When the (001) surface of BaAg2GeS4 (I222) (8.0 Å film) is calculated with DFT (r2SCAN), the electron affinity χ is 3.32 eV. Experiment gives Pt (Fm-3m) a mean surface energy of 2.28 J/m² (polycrystal). We ran OFR2 on the (110) surface of Pt (I4/mmm) (16.6 Å film) (remark: doubtful: it includes the strain energy of another functional's geometry) and found that its γ_surf is 1.66 J m⁻². We ran SCAN on Ba substituting for K in cubic Ta2NaKO6 (#225) (1 in every 4 substituted) (remark: doubtful: it includes the strain energy of another functional's geometry) and found that its substitution energy is -1.77 eV. We ran hybrid DFT (HSE06) on tetragonal tetratantalum hafnium pentacarbide (#87) and found that its calculated electronic band gap is 0.00 eV. We ran BEEF-vdW on a (100) slab of tetragonal SnLaSe (#129) (t_film = 12.5 Å) and found that its DOS near EF (about ±0.2 eV) is 0.602 states/eV per atom. We ran hybrid DFT (HSE06) on monoclinic Fe2CrMn5Mo4 (#12) (remark: doubtful: it includes the strain energy of another functional's geometry) and found that its formation energy is 1.26 eV per atom. When double perovskite AuAgCs2Cl6 (#139) is calculated with DFT-PBEsol (remark: doubtful: two programs disagree under PBEsol), the electron effective mass m* is 0.21 m₀. We ran r2SCAN+rVV10 on a (100) slab of tetragonal ZnNb4Ti4 (#139) (t_film = 9.4 Å) and found that its E_vac − EF is 3.66 eV. We ran DFT-PBEsol on Ta4WC5 (I4/mmm) and found that its formation energy is -0.51 eV per atom. We ran DFT (r2SCAN) on Sc substituting for Ca (site 2 of 2) in monoclinic SnZrCa2N4 (#10) (1 in every 8 substituted) and found that its cell length a is 5.744 Å, its unit-cell parameter b is 3.287 Å, its cell parameter along the c axis is 5.872 Å, its average distance from the dopant site to its 6 nearest neighbors is 2.357 Å and its per-atom volume change ΔV/V0 is -1.561 %. We ran r2SCAN+rVV10 on neutral antisite Cu on the Al sublattice in hexagonal Al3Cu2Ba (#191) (36-atom supercell, elemental reference states) and found that its formation enthalpy is 0.70 eV. We ran DFT (r2SCAN) on a neutral missing Ga atom (next to 5 Ga, 2 La and 5 Zn) in monoclinic Ga7Zn5La (#5) (26-atom supercell) and found that its DOS near EF (about ±0.4 eV) is 0.323 states/eV per atom.